According to GW (G0W0@r²SCAN), monoclinic yttrium vanadium oxide Y₂VO₅ [#15] has a calculated gap between filled and empty levels of 2.462 eV.

According to HSE06, a neutral Pb-on-S antisite (site 1 of 5) in Pb8S5Se3 [Pm] (32-atom cell) has a calculated gap between filled and empty levels of 0.000 eV, a net spin moment of the cell of 2 μB and a largest spin moment on one atom of 0.488 μB.

At the PBE0 level, the point defect Rh_Si (site 2 of 2) in 4H-SiC (1 in every 16 substituted) shows a calculated gap between filled and empty levels of 0.000 eV.

According to HSE06, Mg substituting for Ca in SrCaAuN [P21/m] (1 in 8) has a calculated gap between filled and empty levels of 0.040 eV.

According to GGA-PBEsol, the point defect V_Cd× (next to 2 S and 2 Se) in monoclinic Cd₂Zn₄S₅Se [#8] (36-atom host supercell) has a calculated gap between filled and empty levels of 0.488 eV.

At the HSE06 level, the point defect C_As (7-fold site) in triclinic Zr₂TiPd₂Ni₂As₄ [#1] (1 in every 12 substituted) shows a calculated gap between filled and empty levels of 0.000 eV.

At the HSE06 level, trigonal Cd₃ZnS₃Te [#156] shows a calculated gap between filled and empty levels of 0.618 eV.

At the HSE06 level, the point defect V_W× (site 1 of 3) in triclinic W₃MoS₃Te₅ [#1] (24-atom host supercell) shows a calculated gap between filled and empty levels of 0.000 eV.

At the optPBE-vdW level, orthorhombic Ag₂CdGeSe₂Te₂ [#42] shows a calculated gap between filled and empty levels of 0.000 eV.

According to HSE06, the point defect Sn_Ga (site 1 of 8) in monoclinic Ga₈P₂As₃Sb₃ [#6] (1 in every 16 substituted) has a calculated gap between filled and empty levels of 0.000 eV.

At the PBE0 level, the point defect Si_Ge in orthorhombic hafnium platinum germanide HfPtGe [#62] (1 in every 8 substituted) shows a calculated gap between filled and empty levels of 0.000 eV.

At the LC-ωPBE level, the point defect As_O in delafossite ScCuO₂ [#166] (doped with 3.85% arsenic) shows a calculated gap between filled and empty levels of 6.019 eV, a net spin moment of the cell of 1 μB and a largest spin moment on one atom of 0.299 μB.

According to DD-RSH-CAM, the point defect V_Sn× in tetragonal cadmium zinc tin selenide CdZnSnSe₄ [#82] (35-atom host supercell) has a calculated gap between filled and empty levels of 1.102 eV.

According to optB88-vdW, the point defect V_Cr× in hexagonal CrSi₂ (27-atom host supercell) has a calculated gap between filled and empty levels of 0.000 eV.

According to mBEEF, the point defect Kᵢ× in trigonal K₂Hg₂AsSb [#156] (24-atom host supercell) has a calculated gap between filled and empty levels of 0.000 eV.

According to optB88-vdW, the point defect S_P (site 2 of 5) in rhombohedral In₆AlP₅Sb₂ [#160] (doped with 20% sulfur) has a calculated gap between filled and empty levels of 0.000 eV.

According to GGA-PBEsol, the point defect Bi_Se (site 1 of 3) in orthorhombic Ag₃PSe₄ [#31] (1 in every 16 substituted) (remark: doubtful: the moment doesn't fit the electron count, so bands are partly filled on this k-mesh) has a calculated gap between filled and empty levels of 0.000 eV.

At the HSE06 level, the point defect Seᵢ× in rhombohedral GeSb₂Se₄ [#160] (28-atom host supercell) shows a calculated gap between filled and empty levels of 0.148 eV.

At the GGA-PBEsol level, trigonal cadmium aluminum zinc oxide Cd₉Al₂Zn₁₃O₂₄ [#157] (intermediate pair) (remark: doubtful: the moment doesn't fit the electron count, so bands are partly filled on this k-mesh) shows a calculated gap between filled and empty levels of 0.000 eV.

According to vdW-DF3-opt2, P substituting for Te (site 4 of 8) in Hg7ZnTe8 [Pm] (1 in 16) has a calculated gap between filled and empty levels of 0.000 eV.

At the HSE06+D3(BJ) level, the point defect F_O (2-fold site) in monoclinic magnesium molybdenum oxide MgMoO₄ [#15] (1 in every 24 substituted) shows a calculated gap between filled and empty levels of 2.258 eV, a net spin moment of the cell of 1 μB and a largest spin moment on one atom of 0.513 μB.

At the r²SCAN+rVV10 level, Sn substituting for Cr in CrVMoO7 [P-1] (1 in 4) shows a calculated gap between filled and empty levels of 0.273 eV.

According to PBEsol+D3, monoclinic InGa₃As₂Sb₂ [#5] has a calculated gap between filled and empty levels of 0.025 eV.

According to HSE06, the point defect Mg_Cu in tetragonal copper zinc tin selenide Cu₂ZnSnSe₄ [#121] (1 in every 8 substituted) has a calculated gap between filled and empty levels of 0.000 eV.

At the LDA level, a neutral K-on-Rb antisite (next to 4 Bi, 1 Cs, 3 K and 3 Rb) in CsRb3K2Bi2 [P3m1] (32-atom cell) shows a calculated gap between filled and empty levels of 0.000 eV.

According to HSE06, the point defect V_N× (site 2 of 2) in triclinic In₆N₂PAs₃ [#1] (24-atom host supercell) has a calculated gap between filled and empty levels of 0.000 eV.

At the DD-RSH-CAM level, monoclinic Mg₈Si₈SeO₂₃ [#6] shows a calculated gap between filled and empty levels of 6.929 eV.

According to HSE06, the point defect v_Al× (site 2 of 2) in orthorhombic vanadium aluminum oxide VAl₄O₇ [#63] (48-atom host supercell) has a calculated gap between filled and empty levels of 2.328 eV, a net spin moment of the cell of 9 μB and a largest spin moment on one atom of 2.411 μB.

According to HSE06, the point defect V_Zn× (next to 8 Ti and 6 Zn) in tetragonal HfTi₂Zn₃ intermetallic [#123] (24-atom host supercell) has a calculated gap between filled and empty levels of 0.000 eV.

According to GGA-PBEsol, the point defect Fe_Ca in scheelite-type CaMoO₄ (1 in every 4 substituted) has a calculated gap between filled and empty levels of 0.000 eV.

At the HSE06 level, the point defect V_Ge× in spinel SnGe₂N₄ (28-atom host supercell) shows a calculated gap between filled and empty levels of 0.000 eV, a net spin moment of the cell of 4 μB and a largest spin moment on one atom of 0.653 μB.

At the HSE06 level, the point defect v_V× in monoclinic tantalum vanadium oxide Ta₂VO₆ [#12] (36-atom host supercell) shows a calculated gap between filled and empty levels of 1.934 eV and a largest spin moment on one atom of 2.427 μB.